{"formula": "InAlAsSb", "sg": "P3m1, trigonal", "case": "(11-20) slab, t_film = 8.6 Å", "xc": "WC", "remark": "doubtful: it includes the strain energy of another functional's geometry", "surface energy [J/m2]": 0.46}